DFT-LDA gives ordered Ba₀.₅Ca₀.₅RuO₃ in Imm2, #44 a formation enthalpy of -2.1 eV/atom.
DFT-LDA gives Pb₂Ca in P6₃/mmc, #194 (on the lattice of CaIn2) a DOS near EF (about ±0.4 eV) of 0.465 states/eV per atom.